Ba4Au3 (space group C2/m) by DFT (r2SCAN) -> ε2^inter(0.5 eV) 40, ε2^inter(0.75 eV) 32, ε2^inter(1 eV) 26, ε2^inter(1.25 eV) 25, ε2^inter(1.5 eV) 16, ε2^inter(2 eV) 6.6
Ta2O5 (space group Cm) by GW (G0W0@r²SCAN) -> calculated VBM–CBM gap 4.94 eV; vs lab value: Ta2O5 (phase not stated): band gap = 4.2 eV (300 K)
RbAgZrCl6 (space group P-31c) by r²SCAN+rVV10 -> ab-plane hole mass 12 m_0
TlAuH2Cl8 (space group P-1) by r²SCAN+rVV10 -> slope of Eg versus pressure -123 meV/GPa, calculated dE_g/d ln V 1.22 eV, calculated V(∂Eg^dir/∂V) 1.27 eV, bulk modulus 10.0 GPa
CoFeO(PO4) (space group Pnma) by r²SCAN+U -> stiffness matrix element C11 202 GPa, stiffness matrix element C12 102 GPa, stiffness matrix element C13 135 GPa, stiffness matrix element C22 299 GPa, stiffness matrix element C23 112 GPa, stiffness matrix element C33 179 GPa
Ba2Cr4GeSe10 (space group P-1) by r²SCAN+rVV10 -> effective mass of electrons at an angle of 15° to the crystallographic b axis 1.1 m_0, conduction-band effective mass at 15° from the a axis 2.0 m_0
Ag2V2O7 (space group C2/m) by r²SCAN shifted to the HSE06 gap -> static refractive index n(0) 2.61, electronic contribution to the dielectric constant 6.83, real refractive index (589 nm) 3.65, birefringence in the long-wavelength limit 0.987, birefringence (λ = 589 nm) 2.365, optical absorption edge at 1 μm⁻¹ (direct transitions only) 1.99 eV
SmCo4B4 (space group P4_2/n) by DFT (r2SCAN) -> average Bader volume of Sm 15.9 Å³, average Bader volume of Co 10.5 Å³, average Bader volume of B 8.5 Å³
SrMg4Pd2 (space group P42/mnm) by DFT (r2SCAN) -> dNN(Mg–Pd) 2.74 Å, dNN(Sr–Pd) 3.20 Å
Co2RhPt3 (space group Cmmm) by DFT (r2SCAN) -> site-projected magnetic moment of Rh 0.98 Bohr magnetons
CsNaCoBr4 (space group P2_1/m) by r²SCAN+U+rVV10 shifted to the HSE06 gap -> optical absorption edge at 1 μm⁻¹ (direct transitions only) 4.30 eV, calculated blueshift of the absorption onset from the bandgap 0.10 eV, optical absorption edge at 10 μm⁻¹ (direct transitions only) 4.52 eV, optical absorption coefficient for vertical transitions at a wavelength of 589 nm 0.00 per μm, ideal solar conversion efficiency of a 0.5 micron thick PV cell without phonon-assisted absorption 0.0 %
K4MnU3S12 (space group Im-3m) by r²SCAN+rVV10 -> atomic volume 25.9 Å3/atom
Ba3GeSe4 (space group Pmn2_1) by r²SCAN+rVV10 -> occupied Se 4p band center relative to the valence band maximum -1.34 eV
Rh4Ir3Zn (space group C2/m) by DFT (r2SCAN) -> PDOS(EF) of rhodium 4d orbitals per eV per atom of Rh 0.73, PDOS(EF) of iridium 5d orbitals per eV per atom of Ir 0.86, PDOS(EF) of zinc 3d orbitals per eV per atom of Zn 0.018
La2UPuN6 (space group P2_1/c) by r²SCAN shifted to the HSE06 gap -> static refractive index n(0) 2.95, electronic contribution to the dielectric constant 8.68, real refractive index (589 nm) 3.36, birefringence in the long-wavelength limit 0.206, birefringence (λ = 589 nm) 0.249, optical absorption edge at 1 μm⁻¹ (direct transitions only) 2.03 eV
Ca2ScUO6 (space group P2_1/c) by r²SCAN+U -> energy above the convex hull 0.0 meV atom⁻¹, density ρ 5.72 g/cc
Sc2Co5GaB2 (space group P4/mbm) by DFT (r2SCAN) -> bulk modulus K 186 GPa
Fe2Pd9Zn (space group P4/mmm) by DFT (r2SCAN) -> E_form -0.21 eV per atom
RbNa3Zn2Sn2 (space group Pm) by hybrid DFT (HSE06) -> calculated direct band gap 0.48 eV, calculated band gap including spin-orbit coupling 0.21 eV, calculated min. direct gap (incl. SOC) 0.49 eV
ReOCl4 (space group P2_1/c) by r²SCAN+rVV10 -> energy above the convex hull 0.0 meV atom⁻¹, crystal binding energy relative to isolated atoms 3.75 eV per atom, density ρ 4.02 g/cc, formation energy with SOC -1.057 eV per atom; vs lab value: ReOCl4 (phase not stated): density = 3.309 g/cm³
BaP (space group Pbca) by r²SCAN+rVV10 -> nearest-neighbour P–P distance 2.23 Å, dNN(Ba–P) 3.24 Å
CaCu4Ge (space group F-43m) by DFT (r2SCAN) -> elastic shear modulus 40.2 GPa, elastic modulus 106 GPa, Poisson's ratio σ 0.33, density ρ 6.93 g/cc, bulk modulus 102 GPa, universal anisotropy index A^U 0.28
Hf3RhPd2Al3 (space group P-62m) by DFT (r2SCAN) -> ε2^inter(0.5 eV) 56, ε2^inter(0.75 eV) 51, ε2^inter(1 eV) 43, ε2^inter(1.25 eV) 27, ε2^inter(1.5 eV) 22, ε2^inter(2 eV) 17
LaRh2AsP (space group P4/nmm) by DFT (r2SCAN) -> ε2^inter(3 eV) 12, ε2^inter(5 eV) 9.2
MnZn5 (space group Cm) by DFT (r2SCAN) -> stiffness matrix element C44 40.9 GPa, stiffness matrix element C55 44.7 GPa, stiffness matrix element C66 38.3 GPa, stiffness matrix element C15 -1.9 GPa, stiffness matrix element C25 2.7 GPa, stiffness matrix element C35 0.4 GPa
Magnéli phase Ti6O11 by r²SCAN+U -> number of electrons in occupied 3d states per Ti atom 1.9, occupied Ti 3d band center relative to the valence band maximum -5.24 eV, number of electrons in occupied 2p states per O atom 4.9, occupied O 2p band center relative to the valence band maximum -5.13 eV
Hf4CuAlN2 (space group P-6m2) by DFT (r2SCAN) -> ε2^inter(0.5 eV) 31, ε2^inter(0.75 eV) 27, ε2^inter(1 eV) 30, ε2^inter(1.25 eV) 40, ε2^inter(1.5 eV) 34, ε2^inter(2 eV) 13
Ru3AlGe2 (space group P4/mmm) by DFT (r2SCAN) -> atomic volume 13.4 Å3/atom
ZrNbMn4 (space group C2/m) by DFT (r2SCAN) -> stiffness matrix element C11 200 GPa, stiffness matrix element C12 19.1 GPa, stiffness matrix element C13 51.7 GPa, stiffness matrix element C22 223 GPa, stiffness matrix element C23 23.3 GPa, stiffness matrix element C33 225 GPa
Rb10Se4S (space group I4/m) by r²SCAN+rVV10 -> dNN(Rb–S) 3.37 Å, dNN(Rb–Se) 3.44 Å
P2N7H12Br (space group P-1) by DFT (r2SCAN) -> non-SOC r2SCAN band gap 5.11 eV
LaNi2Cu (space group R-3m) by DFT (r2SCAN) -> optical dielectric constant (real part, 633 nm) -3.1, imaginary part of the relative permittivity at 633 nm 22